DFT results

compound & functional & net magnetization [μB per atom] \\
\hline
CuAu-type LiBi & DFT-r2SCAN & 0.00 \\